formula; space group; case; theory; remark; result
La6Ag6BiSb5; P-62m; near configuration; SG4; doubtful: it includes the strain energy of another functional's geometry; pair interaction energy E_int (negative values indicate attraction) -0.018 eV
FrInO2; I-42d; neutral O vacancy (V_O), periodic cell with 32 atoms; SOGGA; -; "calculated largest E_g near the Fermi energy 1.526 eV; calculated energy gap between occupied and unoccupied states 1.526 eV"
Zr2CoNi2PdGe3; Amm2; -; DFT-PBEsol; doubtful: the cell and its end members may not have kept one structure; ΔH_mix relative to Zr2CoPd3Ge3 (Amm2) and Zr2CoNi3Ge3 (Amm2) -7.631 meV atom⁻¹
CrP2; -; (100) slab, about 7 Å thick, with molybdenum in place of the outermost chromium; BEEF-vdW; -; WF 4.74 eV
RhAu2Bi4; C2/m; neutral Rh vacancy (V_Rh), periodic cell with 28 atoms; DFT-PBEsol; -; electronic density of states near the Fermi level (within about 0.4 eV) 0.478 states/eV per atom
BiIn3Te6; -; neutral Te-on-In antisite defect (Te_In) (6-fold site) in a sheet, periodic cell with 40 atoms; DFT-r2SCAN; doubtful; WF 4.25 eV
La3Ru2Sn7; P2/m; Ga-for-Sn substitution (Ga_Sn) (site 2 of 4), substitution level 1/14; DFT-HSE06; -; electronic density of states near the Fermi level (within about 0.4 eV) 0.489 states/eV per atom
ZrCu4Al8; C2/m; Zn substituting for Al (12-fold site), 1 in 16; DFT-HSE06; -; electronic density of states near the Fermi level (within about 0.4 eV) 0.254 states/eV per atom